Simulation summary

Formula  Space group  System  Functional  Remark  Substitution energy E_sub [eV]
Sn₆C₅Ge  P3m1, #156  As incorporated on the C sublattice (AsC) (site 5 of 5), sublattice concentration 1/15  PET-MAD-S 1.6 (machine-learned potential)  doubtful: it includes the strain energy of another functional's geometry  -0.73
CuPt-ordered In₂AsSb  R3m, #160  Si incorporated on the Sb sublattice (SiSb), sublattice concentration 1/7  DFT-r2SCAN  doubtful: it includes the strain energy of another functional's geometry  1.17
Bi2Sb2S3Te3  Cm  Sn substituting for Bi (next to 6 S), 1 in 6  r2SCAN+D3(BJ)  doubtful: it includes the strain energy of another functional's geometry  0.31
CdTe  P3m1, #156  Bi incorporated on the Te sublattice (BiTe), sublattice concentration 1/18  PBE+D3(BJ)  doubtful: it includes the strain energy of another functional's geometry  2.12
Sn₄S₇Se  R3m, #160  As incorporated on the S sublattice (AsS) (site 2 of 3), sublattice concentration 1/14  PW91  doubtful: it includes the strain energy of another functional's geometry  1.77
VRuCN  P3m1, #156  Sb incorporated on the vanadium sublattice (Sb_V) (next to 6 N), sublattice concentration 1/8  DFT-r2SCAN  -  7.44
V3GeN  Cmcm  B substituting for N, 1 in 6  DFT-PBEsol  -  2.12
2H-WSe₂  -  S incorporated on the Se sublattice (SSe), sublattice concentration 1/16  DFT (LDA)  doubtful: it includes the strain energy of another functional's geometry  -0.80